{"compound": "GaInN₂", "space_group": "P3̄m1, no. 164", "method": "HISS", "electron effective mass m* [m0]": 0.17}
{"compound": "Ti5MoCu4", "space_group": "P4/mmm", "method": "HSE06", "remark": "doubtful", "average volume per atom [Å³ per atom]": 14.9}
{"compound": "Co₄ReY", "space_group": "F4̄3m, no. 216", "method": "r2SCAN+rVV10", "D(E) averaged from about 0.2 eV below to about 0.2 eV above EF [states/eV per atom]": 0.963, "spin polarization around the Fermi energy [%]": -74.58, "maximum local spin moment [μ_B]": 1.806}
{"compound": "GeHgSe₄Sr", "space_group": "Ama2, no. 40", "system": "at 1 gigapascals", "method": "HLE16", "electron effective mass m* [m0]": 0.63}
{"compound": "CaMgSb", "space_group": "I4/mmm, no. 139", "system": "uniaxial [001] strain of -3%, laterally clamped", "method": "optB88-vdW", "D(E) averaged from about 0.2 eV below to about 0.2 eV above EF [states/eV per atom]": 0.230}
{"compound": "AlFeMgNb", "space_group": "F4̄3m, no. 216", "system": "in the MgNbRuAl lattice", "method": "HSE06", "total magnetic moment per atom [Bohr magnetons per atom]": 0.00}
{"compound": "CaInSn", "space_group": "P6₃/mmc, no. 194", "system": "at 2 gigapascals", "method": "r2SCAN", "D(E) averaged from about 0.2 eV below to about 0.2 eV above EF [states/eV per atom]": 0.310}
{"compound": "NbSeSi", "space_group": "P4/nmm, no. 129", "method": "PBEsol+DMFT", "max. long-lived d moment (PM state) [μ_B]": 0.094, "max. instantaneous d moment [μ_B]": 1.704, "m*/m_band": 1.093}
{"compound": "CoGeZr", "space_group": "Pnma, no. 62", "system": "uniaxial strain ε = +2% along [010]", "method": "PBEsol", "D(E) averaged from about 0.4 eV below to about 0.4 eV above EF [states/eV per atom]": 0.742, "strain energy [meV atom⁻¹]": 3.584, "stress along the uniaxial loading direction (positive for tension) [GPa]": 3.612}
{"compound": "PbPt₇", "space_group": "Fm3̄m, no. 225", "system": "ε_biax = -1% in the (110) plane", "method": "r2SCAN", "ρ [g/cm3]": 20.19, "mean nearest-neighbour distance [Å]": 2.814, "shortest center-to-vertex distance in the Pt coordination polyhedron [Å]": 2.814, "longest Pt bond length in the first coordination shell [Å]": 2.888, "lattice strain perpendicular to the (110) planes [%]": 1.589}
{"compound": "Br₃CaIn", "space_group": "R3m, no. 160", "system": "in the CaInCl₃ lattice", "method": "PBEsol", "bulk elastic modulus [GPa]": 36}
{"compound": "CrCuI₆Rb₂", "space_group": "P3̄m1, no. 164", "method": "HSE06", "average volume per atom [Å³ per atom]": 39.0}
{"compound": "CoGeLa₂Si", "space_group": "Cm, no. 8", "system": "uniaxial strain ε = -0.8% along [100]", "method": "r2SCAN", "D(E) averaged from about 0.2 eV below to about 0.2 eV above EF [states/eV per atom]": 0.762}
{"compound": "SrN6", "space_group": "Fddd", "method": "r2SCAN", "Debye temperature from elastic constants [K]": 356.9}
{"compound": "CdCo₆Si₃Zn₂", "space_group": "Cmmm, no. 65", "method": "PBEsol", "a-axis length [Å]": 3.803, "b [Å]": 11.42, "c [Å]": 6.254, "ρ [g/cm3]": 8.328, "mean nearest-neighbour distance [Å]": 2.376}
{"compound": "LaMgNi₂Sn₂", "space_group": "P3̄m1, no. 164", "method": "LDA", "D(E) averaged from about 0.2 eV below to about 0.2 eV above EF [states/eV per atom]": 0.635}
{"compound": "H₈NO₂PSi₂", "space_group": "P2₁/c, no. 14", "method": "HSE06+D3", "ρ [g/cm3]": 1.408, "mean nearest-neighbour distance [Å]": 1.363, "a-axis length [Å]": 6.306, "b [Å]": 6.740, "c [Å]": 15.73, "interaxial angle β in the conventional cell [°]": 94.96}
{"compound": "GaInS₂", "space_group": "P3m1, no. 156", "method": "rev-vdW-DF2", "remark": "without LO-TO splitting", "highest-frequency Γ mode without LO–TO splitting [cm-1]": 319}
{"compound": "HfO₆SnZn₂", "space_group": "R3, no. 146", "method": "GW (G0W0@PBE)", "calculated bandgap [eV]": 4.31}
{"compound": "AsCsNa₂", "space_group": "R3̄m, no. 166", "method": "PET-OMat-S (machine-learned potential)", "elastic constant C44 [GPa]": 3.70, "ν_VRH": 0.232, "longitudinal sound velocity vl (polycrystalline) [km s⁻¹]": 2.704, "polycrystalline transverse sound velocity [km s⁻¹]": 1.597, "Debye temperature from elastic constants [K]": 159.5}
{"compound": "Al₂CSc₄SiZr₂", "space_group": "I4/mmm, no. 139", "system": "uniaxial strain ε = -2.4% along [100]", "method": "LDA", "D(E) averaged from about 0.2 eV below to about 0.2 eV above EF [states/eV per atom]": 0.480}
{"compound": "S₂Se₂SnW", "space_group": "P3̄m1, no. 164", "method": "r2SCAN+rVV10", "formation energy per atom [eV/atom]": -0.41}
{"compound": "Hg₂MgTe₄Zn", "space_group": "R3m, no. 160", "method": "PET-OMat-S (machine-learned potential)", "remark": "without LO-TO splitting", "highest-frequency Γ mode without LO–TO splitting [cm-1]": 251}
{"compound": "Ba₂BiCa₂PS", "space_group": "I4mm, no. 107", "method": "SOGGA", "calculated lowest direct bandgap [eV]": 0.257}